Computed values

La4TeSeS2 (space group P2/m) by r2SCAN+rVV10 -> mean Bader charge (La) 1.53 e, mean Bader charge (Te) -1.38 e, mean Bader charge (Se) -1.45 e, mean Bader charge (S) -1.64 e
Y2Rh5CuB2 (space group P4/mbm) by r2SCAN meta-GGA -> electrons per atom (filled shells, Y 4d) 2.0, band centre from the Fermi level (filled shells, Y 4d) -3.21 eV, electrons per atom (filled shells, Rh 4d) 8.3, band centre from the Fermi level (filled shells, Rh 4d) -2.80 eV, electrons per atom (filled shells, Cu 3d) 9.7, band centre from the Fermi level (filled shells, Cu 3d) -2.27 eV
Rh2TiIn (space group Fm-3m) by r2SCAN meta-GGA -> states at the Fermi level per eV per atom of its element (Rh 4d) 0.91, states at the Fermi level per eV per atom of its element (Ti 3d) 0.94, states at the Fermi level per eV per atom of its element (In 5s) 0.015, states at the Fermi level per eV per atom of its element (In 5p) 0.38
Mg2VPt9 (space group P4/mmm) by r2SCAN meta-GGA -> states at the Fermi level 0.84 per eV per atom
Pd2Pt3Sb2 (space group C2/m) by r2SCAN meta-GGA -> colour CIELAB (L*) 79, colour CIELAB (a*) 1, colour CIELAB (b*) 5, colour CIELAB (C*) 5
C15H18N2O5 (space group P-1) by r2SCAN+rVV10 -> energy above hull 139 meV/atom, cohesive energy 4.89 eV/atom, density 1.48 g/cm³
Bi2SnS4 (space group C2/m) by r2SCAN+rVV10 -> volume 27.2 Å³/atom
BiZrTaO6 (space group P-31c) by r2SCAN meta-GGA -> bulk modulus 147 GPa
BaScSb (space group P4/nmm) by r2SCAN+rVV10 -> absorption of a small sphere in water (400 to 700 nm) 10 μm²/μm³, absorption of a small sphere in water (700 to 1350 nm) 9.3 μm²/μm³
KNa4SbO5 (space group C2/m) by r2SCAN meta-GGA -> electron mass (at 13° from the normal to the ab plane) 0.38 m_e, electron mass (along b) 0.41 m_e, electron mass (at 13° from a) 0.46 m_e
NaDyS2 (space group R-3m) by r2SCAN meta-GGA -> nearest neighbours (Dy–S) 2.74 Å, nearest neighbours (Na–S) 2.91 Å
Ti3Ir2CuGa2Al (space group Amm2) by r2SCAN meta-GGA -> bulk modulus 179 GPa
C8H10I2 (space group C2/c) by r2SCAN+rVV10 -> density 2.46 g/cm³
TiTaPd4 (space group P4/mmm) by r2SCAN meta-GGA -> plasma frequency 3.99 eV, rms Fermi velocity 5.38 ×10⁵ m/s, resistivity times mean free path 17.3 ×10⁻¹⁶ Ω m², lowest plasma frequency 3.27 eV, highest plasma frequency 4.30 eV, resistivity times mean free path along best axis 14.7 ×10⁻¹⁶ Ω m²
Zr3Cu4Ga4 (space group Immm) by r2SCAN meta-GGA -> states at the Fermi level per eV per atom of its element (Zr 4d) 0.59, states at the Fermi level per eV per atom of its element (Cu 3d) 0.11, states at the Fermi level per eV per atom of its element (Ga 4s) 0.014, states at the Fermi level per eV per atom of its element (Ga 4p) 0.23
stannite Cu2HgGeS4 (space group I-42m) by r2SCAN meta-GGA -> electron effective mass 0.10 m_e